r²SCAN gives the (0 0 1) surface of VNi4Cu2Pb intermetallic (I-4m2) (no spin) a surface energy of 0.26 J/m².

r²SCAN gives the (1 0 0) Aurivillius-phase W2Bi2O9 surface (Pbcn) a surface energy of 0.91 J/m².

r²SCAN gives the (0 1 0) surface of nickel palladium iridium oxide Ni2PdIrO8 (Cmm2) a surface energy of 0.89 J/m².

r²SCAN+rVV10 gives the (1 0 0) surface of yttrium nickel antimonide Y2NiSb2 (I-42d) (no spin) a surface energy of 1.10 J/m².